Computed values

[r2SCAN with the coupling to phonons] BaLaPt2 (P2_1/m): Sommerfeld constant γ from r2SCAN = 5.97 mJ/(mol K²)
[r2SCAN meta-GGA] Co3Si7 (Im-3m), no spin: crystallographic density D_x = 5.01 g/cc, cohesive energy E_c = 4.92 eV/atom